Crystal & Space group & System & Method & Remark & Result & experiment \\
\hline
ThRhPd$_2$ & P4/mmm & - & r2SCAN+rVV10, harmonic & - & lowest Γ-point optical phonon frequency (r2SCAN, negative if imaginary) 71 cm^-1; largest vibrational wavenumber at the Brillouin-zone centre (r2SCAN, LO shift omitted) 167 cm^-1; min. cell-doubling phonon freq. (r2SCAN, imaginary as negative) 43 cm^-1; phonon ω$_{min}$ (r2SCAN, negative if imaginary, else 0) 0 cm^-1; highest r2SCAN phonon frequency 181 cm^-1; average phonon frequency (r2SCAN) 118 cm^-1 & - \\
Hg2Cd2ZnTe5 & I-4m2 & - & r2SCAN+rVV10 & - & maximum directional lattice thermal conductivity at 300 K from the Boltzmann transport equation with r2SCAN 0.86 W/m·K & - \\
Al$_7$O$_3$(PO$_4$)$_5$ & P1 & - & DFT (r2SCAN) & - & static ε$_r$ 4.0 & - \\
InSn$_3$ & P-4m2 & spin-orbit: if heavy & Eliashberg theory (on r2SCAN's linear response, with PBEsol's spin-orbit correction) & - & clean-limit coherence length (r2SCAN, with any SOC correction) 1277 nm; product λ⟨ω²⟩ of EPC constant and mean square phonon frequency in r2SCAN, with any SOC correction 56 meV² & - \\
ScAu$_4$ & I4/m & - & DFT (r2SCAN) & - & bulk elastic modulus 144 GPa & - \\
Li3MgGeP3 & Cc & - & TASK & - & computed E$_g$^dir − E$_g$ (TASK) 0.09 eV & - \\
Cs$_2$NaNi$_3$RhTe$_6$ & R-3m & (0001) surface, without spin polarization & DFT (r2SCAN) & - & surface formation energy 0.26 J m⁻² & - \\
AgCd$_3$ & P-6m2 & - & r2SCAN, from the Fermi surface & - & ⟨ω$_p$⟩ 7.75 eV & - \\
Hf$_7$C$_5$Cl$_4$ & P-3m1 & - & DFT (r2SCAN) & - & modulus of rigidity (G) 39 GPa; elastic modulus 96 GPa & - \\
Heusler LiAg$_2$Sn & Fm-3m & (110) surface & DFT (r2SCAN) & - & work function 4.18 eV & - \\
NiTaN2 & C2/m & - & DFT (r2SCAN) & - & bulk elastic modulus 220 GPa & - \\
ScSbSe & P4/nmm & - & DFT (r2SCAN) & - & bulk elastic modulus 60 GPa & - \\
Zr$_3$N$_4$ (zirconium(IV) nitride) & Cmmm & (010) surface & DFT (r2SCAN) & - & surface formation energy 0.84 J m⁻² & - \\
B1 aluminum nitride & - & - & r2SCAN+rVV10 & - & computed band gap 5.53 eV & AlN (phase not stated): band gap 6.28 eV (5 K, direct, optical absorption) \\
Ti$_4$ON$_4$ & I4/m & spin-orbit: if heavy & DFT (r2SCAN) & - & ρ$_{ph}$(300 K) along the best-conducting direction (r2SCAN, SOC-corrected where applicable) 16.05 uOhm cm; maximum-to-minimum directional resistivity ratio from r2SCAN with any spin-orbit coupling correction 3.15; ρ$_{ph}$(77 K) from Ziman's formula (r2SCAN, with any SOC correction) 1.76 uOhm cm; d ln ρ$_e$-ph/dT at T = 300 K (r2SCAN, SOC-corrected where applicable) 0.473 % per K; r2SCAN Drude scattering time τ of electrons at 300 K, including any SOC correction 8.5 fs; unscreened plasma frequency (r2SCAN, spin-orbit corrected where applicable) 4.42 eV & - \\
cubic antiperovskite Sr3SiO & Pm-3m & (110) surface & r2SCAN+rVV10 & - & surface formation energy 0.75 J m⁻² & - \\
SrCu$_2$O$_3$ & Cmmm & - & Boltzmann equation in r2SCAN+U & without scattering by spins & κ$_L$,max/κ$_L$,min at 300 K from the r²SCAN+U phonon BTE 2.75; lattice thermal conductivity along the least conductive direction at 300 K (BTE, r2SCAN+U) 4.62 W/m·K; average κ$_{lat}$ (r2SCAN+U, 300 K) 8.60 W/m·K & - \\
AlSeBr & P3m1 & - & r2SCAN+rVV10 & - & ρ 3.77 g/cm3; E$_{compound}$ − E$_{competing}$ phases -12 meV atom⁻¹; cohesive energy 3.76 eV/atom & AlSeBr (monoclinic, P21/m): density 2.98 g/cm³ \\
HfTiN$_2$ & R-3m & - & DFT-PBEsol & - & atomic volume 10.4 Å3/atom & - \\
Si$_5$C$_6$ & R-3c & (01-12) surface & DFT (r2SCAN) & may be polar & surface formation energy 2.70 J m⁻² & - \\
PbAl$_2$O$_4$ (lead aluminate) & P2$_1$ & - & DFT (r2SCAN) & - & bulk elastic modulus 78 GPa & - \\
ZnGa$_2$GeN$_4$ & Pmn2$_1$ & - & DFT (r2SCAN) & - & Debye sound velocity 4.69 km/s; maximum sound velocity over all directions 8.02 km/s; min. single-crystal sound speed (all directions) 3.86 km/s; acoustic impedance Z (polycrystal) 45.3 MRayl; Cahill's glass limit of the phonon thermal conductivity at 300 K 1.36 W/m·K & - \\
CsKI2 & P4/mmm & - & r2SCAN+rVV10 & - & modulus of rigidity (G) 5 GPa; elastic modulus 14 GPa & - \\
CsTlBa2V2O8 & P21 & - & DFT (r2SCAN) & - & atomic volume 18.0 Å3/atom & - \\
Be$_5$Te$_4$Se & R3m & temperature: 300 & r2SCAN+rVV10 & - & κ$_{ph}$ ∥ c (300 K, BTE, r2SCAN) 35.04 W/m·K & - \\
CuBSe$_2$ & P-4m2 & - & DFT (r2SCAN) & - & atomic volume 17.0 Å3/atom & - \\
Y$_6$IrO$_{12}$ & R-3 & - & DFT (r2SCAN) & - & heat of formation -3.26 eV/atom & - \\
La$_6$AgIn$_3$Se$_{14}$ & P3 & - & DFT (r2SCAN) & - & net magnetic moment μ 0.00 μB per atom & - \\
hexagonal nickel nitride & - & - & r2SCAN with the coupling to phonons & - & γ (r2SCAN, with SOC correction if any) 7.23 mJ/(mol K²) & - \\
NbNOF$_6$ & P4$_2$cm & - & hybrid DFT (HSE06) & - & computed minimum direct energy gap 5.42 eV & - \\
Pd$_3$Bi$_2$ & P-6m2 & - & DFT (LDA) & - & ρ 12.34 g/cm3; E$_{compound}$ − E$_{competing}$ phases 104 meV atom⁻¹; DOS(E$_F$) 0.59 per eV per atom & - \\
WMo2Re & Fm-3m & (331) surface & DFT (r2SCAN) & - & surface formation energy 3.33 J m⁻² & - \\